Formula; Symmetry; System; Theory; Energy of adsorption of hydrogen from D4-corrected HSE06 [eV]; HSE06-D4 adsorption energy of OH [eV]; E_ads(H) − E_ads(OH) (HSE06+D4) [eV]
tetragonal Zr4AlGe7; No. 119; (001) slab; the study of adsorption in HSE06+D4 (starting from r²SCAN's structures); 0.25; -0.39; 0.63